Computed values

Crystal & Space group & Functional & B$_0$ [GPa] \\
\hline
MoO$_{12}$Sb$_6$ & R$\bar{3}$ & PBEsol0 & 26 \\
IrPtNi3Al5 & P4mm & SevenNet-l3i5 (machine-learned potential) & 169 \\